Computed values

| crystal | symmetry | system | theory | remark | result |
|---|---|---|---|---|---|
| bare Ni(111) | - | ordered monolayer of the phosphonic acid C10H6F17O3P (R-PO(OH)2 → RPO3H* + ½ H2, R = 1H,1H,2H,2H-perfluorodecyl) | rev-vdW-DF2 | not checked against measurements; a small difference, which magnifies errors | reaction energy per added molecule (on going from 2.40 to 2.75 per nm², negative if favourable) -0.3 eV; reaction energy per added molecule (on going from 2.75 to 3.21 per nm², negative if favourable) -3.7 eV |
| (101) surface of α-cristobalite SiO2 with 4.9 Q³ silanols/nm² | - | band of the O-H stretch of weakly hydrogen-bonded OH bonded to Si and Sn (one mode per cell) at the reacting site after the step Sn-O-H* + HfCl4 → Sn-O-HfCl3* + HCl (earlier: SnCl4 binds at O-H and loses Cl as HCl, then H2O replaces the grafted group's Cl with OH, releasing HCl (three times)), 1.6 nm² surface cell | r2SCAN+rVV10 | not checked against measurements; the product may have lower forms | infrared intensity (per cell, field normal to the surface) 2.5 km/mol |
| a-GaZnO (Ga:Zn = 2:1) | - | Zn atom (neighbours O at 1.92, 1.98 and 2.08 Å; H at 1.75 Å; nearest metal Zn at 2.95 Å; 1.75 Å from the defect) at an O vacancy with one H 3.0 Å away (charge -1; as H on metal; the missing O was bonded to 2 Ga and 2 Zn; the metals nearest to the vacant site are Ga at 1.1 Å, Ga at 1.7 Å, Zn at 2.5 Å, Ga at 3.2 Å and Zn at 3.4 Å) | r2SCAN ΔSCF | not checked against measurements; a learned potential made the glass; metals trap two of the electrons; includes a lasting rearrangement of the glass; without the cell's charged background, about 0.2 eV higher per unit of positive charge | core-level Zn 2p binding-energy shift (relative to its element's mean in the defect-free film) 0.05 eV |
| wurtzite-type ZnO(0001) capacitor with O-terminated IrO2(101) electrodes at zero bias | - | 8 cation planes thick, rutile IrO2 strained to fit the film, abrupt single-domain model | PBEsol on r2SCAN+rVV10 geometries | the same calculation in r2SCAN+rVV10 missed its lab check; sensitive to spin; a band edge is near the Fermi level in r2SCAN+rVV10, so carriers may spill into the film; includes any change in the interface's bonding | change in the electron barrier on polarization switching (pointing away from the electrode minus toward it) 0.59 eV |
| HfO2 in the polar orthorhombic Pca2_1 structure with Y replacing 6.25% and Gd replacing 6.25% of the cations, charge-balanced by vacancies on 3.12% of the O sites | - | fully relaxed, one Hf28Y2Gd2O62 SQS, uniform switching through the tetragonal P4_2/nmc structure | r2SCAN+rVV10 | 4f levels left out | volume per cation site (at the transition state) 33.80 Å³; calculated band gap (at the transition state) 4.4 eV |
| F on O's site in amorphous Ga-Zn oxide (Ga:Zn = 1:5) | - | at an O site originally bonded to Zn at 1.82 Å, Zn at 2.05 Å, Zn at 2.12 Å, Zn at 2.18 Å | DFT-HSE06 | a learned potential made the glass; not checked against measurements; one site in one model | Fermi level, counted upwards from the conduction band minimum, at which the ion takes two electrons and parts into a neutral O vacancy and a distant ion (charge +1) 0.17 eV |
| isolated Al adatom on strained Ru(0001) (in-plane ε_xx = ε_yy = −1.5%) | - | - | r2SCAN+rVV10 | - | distance to the nearest Ru atom (at its lowest site) 2.46 Å; height above the clean surface's outermost atom (at its lowest site) 1.87 Å; Bader charge (at its lowest site) 1.18 e; magnitude of its Hirshfeld spin moment (at its lowest site) 0.00 μB |
| iron (Fe) | Im-3m | interstitial B (B_{i}) diffusion, FM, p(B2H6) = p(H2) = 1 bar, dilute limit assumed, compound formation neglected | r2SCAN + harmonic transition-state theory on rescaled RPBE geometries and vibrations | the same calculation in RPBE missed its lab check on diffusivities; this functional tends to overestimate metals' moments | log10 of the permeability in atoms/(m s) (100 °C) 9.4 |
| solution-phase oxidation of the Ge-Ge linkage of Ge(SiH3)2(OH)-GeH3 (a molecular cluster representing SiGe) by CH3C(O)OOH in water | - | 3 additional explicit water molecules, 1 M etchant, single-step oxidation | LC-ωPBE-D3(BJ)/SMD//B3LYP-D4 | this method missed its lab check | Gibbs energy of the transition state relative to the separated reactants (2 Ge-O bonds form, Ge-Ge breaks, O-O breaks and H transfer, 25 °C) 144.9 kJ/mol |
| interstitial C near the interface of nitrided SiO2 on 4H-SiC(11-20) | - | 0.9 Å into the 4H-SiC from interface 2, bonded to 1 O at charge +2, bonded to 1 N + 3 Si at charge -2 | DFT-HSE06 | one site in one model; includes a wider rearrangement of the stack; this method missed its lab check | effective correlation energy U (charge -1) 0.22 eV |
| diniobium nitride (Nb2N) | P-31m | vacancy-mediated migration of Au, substitutional on the Nb site, paired with a Nb vacancy, chemical potentials limited by the elemental phases or spontaneous vacancy formation, competing compounds neglected | PBEsol on r2SCAN geometries | the same calculation in r2SCAN missed its lab check; diffusion in real samples may be far faster | activation energy of diffusion with equilibrium vacancies (Nb-rich) 6.11 eV; activation energy of diffusion with equilibrium vacancies (N-rich) 4.50 eV |
| bare Ir(111) slab | - | C atom (in C6H18N3Ti; bonded to 3 H and N; one of 6 alike) of the adsorbed product of the step Ti(NMe2)4 → Ti(NMe2)3* + NMe2*, adsorbate coverage of 0.98 per nm² | RPBE ΔSCF on r2SCAN+rVV10 geometries | not checked against measurements; the product may have lower forms | core-level C 1s binding-energy shift (relative to C bonded to 3 H and N in gaseous Ti(NMe2)4, a mean over 8 such atoms, after adding the adsorbate-free surface's work function) -0.12 eV |
| amorphous Al2O3 film on amorphous InGaZn4O7 | - | O atom (bonded to 1 Zn at 2.04 Å and 2 In at 2.11 to 2.16 Å; 2.8 Å from the defect's centre; 2.6 Å into the amorphous InGaZn4O7 from the interface) at interstitial O (charge -2; 2.2 Å into the amorphous InGaZn4O7 from the interface) in a stack | r2SCAN ΔSCF on HSE06 geometries | atoms' shifts narrowly missed their lab check; one small model of the interface; includes a wider rearrangement of the stack | core-level O 1s binding-energy shift (relative to the mean line inside the amorphous InGaZn4O7 without the defect) -1.08 eV |
| Mo(NH3)P(PF3)* → MoP(PF3)* + NH3* on the Mo/N-terminated β-Mo2N(001) surface | - | - | harmonic transition-state theory on rev-vdW-DF2 | this method missed its lab check on barriers; the program warned about an electronic state | log10 of the backward rate constant in s⁻¹ (300 °C, per site at unit coverages) 7.8 |
| antipolar Pbca-Hf0.75Zr0.25O2 with 3.12% of the host cations replaced by germanium | - | unstressed, disorder represented by a single Hf23Zr8GeO64 quasirandom cell | HSE06 on r2SCAN+rVV10 geometries | not checked against measurements | energy relative to the polar Pca21 phase 3.6 meV per formula unit |
| decomposition of SiCl3OH* to SiCl3* + OH* on t-WSi2(112) with Si termination and a precoverage of 12.9 O/nm² | - | supercell area of 1.24 nm² | harmonic transition-state theory on r2SCAN+rVV10//rev-vdW-DF2 | the same calculation in rev-vdW-DF2 missed its lab check on clean surfaces' barriers; the surface itself rearranges; the layer rearranges into a higher form than its reference, and a lower one may exist; may include a further rebuilding of the surface; only an estimate, as no saddle converged | log10 of the backward rate constant in s⁻¹ (300 °C, per site at unit coverages) -5.7 |
| gaseous MoCl3(NCMe)2⁻ | - | quintet, in loosely held pieces, anion of: bis(acetonitrile)trichloromolybdenum | r2SCAN-D4//ωB97X-D3(BJ) | a ground state's spin is unsure | electronic energy of the triplet relative to the quintet -0.10 eV |
| Ti-substituted Pca2₁ HfO2, 12.5% of cation sites | - | (111)-oriented film at 0% epitaxial strain, biaxial, one Hf28Ti4O64 special quasirandom structure, uniform switching in which polar layers become spacers and vice versa | r2SCAN+rVV10 | - | mean travel of the anions relative to the cations 0.561 Å; effective charge of an anion over its travel -1.95 e |
| a-InGaZnO (In:Ga:Zn = 4:1:1) | - | metal atom (of those within 4 Å) whose 1s level changes most at interstitial H (charge +1) | LAK ΔSCF on r2SCAN geometries | not checked against measurements; a learned potential made the glass; without the cell's charged background, about 0.2 eV higher per unit of positive charge; some sites aren't minima in HSE06; some sites include a lasting rearrangement of the glass | core-level In 3d binding-energy shift (relative to its element's mean in the defect-free film, mean over the 10 sites where it's bonded to 5 O) 0.29 eV; core-level In 3d binding-energy shift (relative to its element's mean in the defect-free film, mean over the 12 sites where it's bonded to 6 O) 0.19 eV |
| post-reaction complex for the gas-phase ligand metathesis Al(C2H5)3 + SiCl(CH3)3 → Al(C2H5)2Cl + Si(CH2CH3)(CH3)3 | - | singlet spin state | r2SCAN-D4//ωB97X-D3(BJ) | not checked against measurements | enthalpy at 298 K relative to the separated reactants -95.9 kJ/mol |
| SiH3CH3* dissociation to SiH2CH3* + H* on the (10-12) face of Si-terminated NbSi2 carrying 3.9 N(CH3)2 per nm² | - | supercell area of 1.53 nm² | harmonic transition-state theory on optB88-vdW//rev-vdW-DF2 | the same calculation in rev-vdW-DF2 missed its lab check on clean surfaces' barriers; the layer rearranges into a higher form than its reference, and a lower one may exist; any barrier to entering the layer is left out | log10 of the reaction probability per collision from the gas (300 °C, if the layer doesn't block it) -4.3 |
| Sb_6 on hydroxylated monoclinic HfO2(-111) (2.3 terminal, 2.3 bridging OH per nm²) | - | without surface reaction | r2SCAN+rVV10 | this method missed its lab check | energy of the heaped or upright form less the flat-lying form -1.60 eV |
| otherwise unpassivated GaN(10-10) surface | - | reaction H2O(g) + Cl* → OH* + HCl(g) (exchange with a surface group; the molecule's H atom bonds to the surface group's Cl atom, and the rest of the molecule stays on the surface) at a surface Ga atom, with an H-terminated N neighbour, 1.32 nm² supercell | r2SCAN+rVV10 | - | zero-point correction to the adsorption energy before reaction 0.09 eV; zero-point correction to the reaction energy (from the separated reactants to the separated products) -0.06 eV |
| a-InGaZnO (In:Ga:Zn = 3:1:2) | - | In atom (bonded to 6 O; 3.50 Å from the defect) at an O vacancy holding one H (charge +1; as H on metal; the missing O was bonded to 3 In and 1 Ga; nearest metals Ga at 1.9 Å, In at 2.2 Å, In at 2.3 Å, In at 2.7 Å and Zn at 3.0 Å) | DFT-r2SCAN | such values missed their lab check, which had only other elements; a learned potential made the glass | quadrupole coupling C_Q of ¹¹⁵In 190 MHz; field-gradient asymmetry η 0.88 |